crystal, case, functional, remark, result
amorphous carbon-doped silicon oxide (SiCOH) with a methyl/Si molar ratio of one third (represented by Si30C10O55H30), "one triplet O2 molecule, most stable site in a single supercell, center 2.65 Å from the nearest unperturbed host atom, shortest guest–host distance d(O–H) = 2.66 Å, static", r2SCAN+rVV10, the glass is a bond-switching model; the search can miss sites where the gas takes an electron or reacts, net Bader charge on the molecule -0.02 e; spin moment on the molecule normalized to the free-molecule value 0.99; intramolecular bond length 1.224 Å; largest single-atom displacement of the glass network 0.09 Å; energy cost of deforming the glass 0.00 eV
a-Al2O3/a-InGa3Zn2O8 stack, O atom (bonded to 2 Al at 1.78 to 1.89 Å and 1 Ga at 1.90 Å; 1.4 Å into the amorphous Al2O3 from the interface) in a stack, HSE06 ΔSCF, atoms' shifts narrowly missed their lab check; one small model of the interface; includes this model's interface dipole, ΔBE(O 1s) vs. the amorphous InGa3Zn2O8 interior mean 0.58 eV
tetragonal ZrO2 in P42/nmc with Gd at 3.12% and Ga at 3.12% of the cation sites and O vacancies at 1.56% of the O sites for charge neutrality, "fully relaxed, single Zr30GdGaO63 SQS", LDA, not checked against measurements; 4f levels left out, calculated electronic band gap (counting any defect levels) 4.0 eV
gas-phase reaction GeMe3(O2CH) → GeHMe3 + CO2, -, PBE0-D3(BJ), not checked against measurements, "ΔH_rxn at 298 K 42.3 kJ/mol; entropy of reaction, ΔS_rxn (T = 298 K, P = 1 bar) 135 J/(mol K)"